bare Pt(111), As atom (bonded to 3 H, and to Pt of the surface) of intact adsorbed AsH3, coverage 0.94 per nm²; r2SCAN on r2SCAN+rVV10 geometries (remark: at best metastable, as a reacted form is lower); Bader charge of As (ground state) 1.02 e; Bader charge of As (with the core hole, counting its charge) 0.59 e; adsorbate's gain of Bader electrons with the core hole (which overstates the charge transfer) 0.79
CuAu-I ordered InGaAs₂, defect pair of a tellurium atom occupying an arsenic lattice site and an indium vacancy, net charge -2 e, In/Ga ordering on alternate (001) planes, unlike the near-random real alloy; DFT-r2SCAN; Bader charge of As (mean over 2 atoms 4.3 Å from the defect's centre) -0.70 e; Bader charge of Ga (mean over 2 atoms 4.3 Å from the defect's centre) 0.64 e; Bader charge of In (one atom 4.9 Å from the defect's centre) 0.68 e; Bader charge of Ga (mean over 2 atoms 5.0 Å from the defect's centre) 0.64 e
GaAs, defect pair of a sulfur atom occupying an arsenic lattice site and a gallium vacancy, charge -2, atom: As with 3 Ga at 2.42 to 2.43 Å, 2.2 Å from the defect; DFT-r2SCAN; Bader charge of As (ground state) -0.51 e; change in the Bader charge of As (from the perfect crystal) 0.16 e
GaN, defect pair of an arsenic atom occupying a nitrogen lattice site and a germanium atom occupying a gallium lattice site, charge +1, atom: As with 1 Ge at 2.24 Å and 3 Ga at 2.27 to 2.28 Å, part of the defect; DFT-r2SCAN; Bader charge of As (ground state) -0.83 e